Crystal	Symmetry	Case	Method	Remark	d_min(As–S), q = +3 [Å]
Zn4SeS3	P-43m	interstitial As, an ordered alloy	DFT-r2SCAN	the guest may have taken a host atom's site	2.33